Calculated properties

* cubic Fr2KGaCl6 [#225]: r2SCAN meta-GGA optical transition energy (median) 10.47 eV
* orthorhombic AgAlO2, [010] axis strained uniaxially by +1.5%: GGA-PBEsol optical transition energy (median) 6.950 eV, E_strain 0.824 meV atom⁻¹, axial stress under uniaxial loading (tensile positive) 1.441 GPa
* YbI2 [Pnnm], +1.8% shear strain between [001] and [100]: GGA-PBEsol optical transition energy (median) 6.498 eV, E_strain 0.291 meV atom⁻¹, shear stress σ_s 0.135 GPa
* orthorhombic CP2OSe2 [#19]: rev-vdW-DF2 optical transition energy (median) 2.615 eV, Hill shear modulus 5.03 GPa, polycrystalline Young's modulus (Hill) 12.64 GPa, isotropic Poisson ratio (VRH) 0.256
* rhombohedral PtN2O2 [#166], [1-100] axis strained uniaxially by +1.2%: r2SCAN+D3(BJ) optical transition energy (median) 5.311 eV, E_strain 1.074 meV atom⁻¹, axial stress under uniaxial loading (tensile positive) 2.343 GPa
* Mg2Pb3S3Se2 [R-3m]: r2SCAN meta-GGA optical transition energy (median) 4.072 eV
* trigonal K6OSe2 [#164]: LAK optical transition energy (median) 6.158 eV
* HgZn5S5Se [P3m1], -0.8% uniaxial strain along [0001]: AM05 optical transition energy (median) 5.582 eV
* triclinic ordered Zn0.5Cd0.5GeP1.5As0.5 [#1]: r2SCAN meta-GGA optical transition energy (median) 4.021 eV
* tetragonal CsInSe [#129]: DFT-LDA optical transition energy (median) 3.059 eV
* BeCaO2 [I-42d], +1% biaxial strain in the (001) plane: GGA-PBEsol optical transition energy (median) 9.138 eV, E_strain 1.474 meV atom⁻¹, mean in-plane stress σ_∥ (positive = tensile) 2.484 GPa
* anatase TiO2, [100] axis strained uniaxially by -1.5%: optB88-vdW optical transition energy (median) 5.022 eV, E_strain 1.956 meV atom⁻¹, axial stress under uniaxial loading (tensile positive) -3.523 GPa
* tetragonal ordered CdS0.8Se0.2 [#87], [001] axis strained uniaxially by -2%: TM optical transition energy (median) 4.567 eV, E_strain 3.517 meV atom⁻¹, axial stress under uniaxial loading (tensile positive) -2.623 GPa
* trigonal InAl5SbAs5 [#156], at 4 gigapascals: TASK optical transition energy (median) 5.655 eV
* orthorhombic ZnGeP2 [#31]: sX-LDA optical transition energy (median) 4.120 eV
* orthorhombic TaReTe4 [#51]: rev-vdW-DF2 optical transition energy (median) 2.927 eV, ΔE vs. Pmmn order 3.391 meV atom⁻¹
* trigonal Li2AgF3 [#164], at 6 gigapascals: EV93 optical transition energy (median) 9.845 eV
* cubic BaSrAgP [#216]: HSE06 hybrid DFT optical transition energy (median) 1.540 eV
* tetragonal ordered AlAs0.75Sb0.25 [#121]: HSE06 hybrid DFT optical transition energy (median) 5.022 eV, ΔE vs. P-4m2 order -1.389 meV atom⁻¹
* orthorhombic ordered TiCl1.5Br1.5 [#38], (010) plane strained biaxially by +3%, remaining dimensions unchanged: r2SCAN+D3(BJ) optical transition energy (median) 4.347 eV, E_strain 7.172 meV atom⁻¹, mean in-plane stress σ_∥ (positive = tensile) 1.619 GPa
* LaSeH [P-6m2], on the lattice of LuSeH: BEEF-vdW optical transition energy (median) 5.457 eV
* monoclinic CuBSSe [#9], (100) plane strained biaxially by +1.6%, remaining dimensions unchanged: r2SCAN meta-GGA optical transition energy (median) 5.360 eV, E_strain 6.081 meV atom⁻¹, mean in-plane stress σ_∥ (positive = tensile) 3.967 GPa
* tetragonal ZrSnSi2O8 [#82], +1.5% equibiaxial strain in (001): r2SCAN meta-GGA optical transition energy (median) 10.03 eV, E_strain 6.078 meV atom⁻¹, mean in-plane stress σ_∥ (positive = tensile) 6.802 GPa
* argyrodite Li6PO5Cl: HSE06+BSE optical transition energy (median) 10.23 eV